Simulation summary

crystal, space group, system, functional, remark, result
CdZn3S3Te, Cm, +3% uniaxial strain along [100], r2SCAN, -, lowest optical phonon at the zone centre (negative if imaginary) 33.48 cm⁻¹
η-Ti3N2, -, -, HSE12, without LO-TO splitting, highest zone-center phonon 578 cm-1
TaPt, Pmma, -2% uniaxial strain along [001], r2SCAN, -, volume 16.0 Å³/atom
BiTlF6, R-3, "+2.4% biaxial strain in the (10-10) plane, other dimensions held", r2SCAN, without LO-TO splitting, highest zone-center phonon 507 cm-1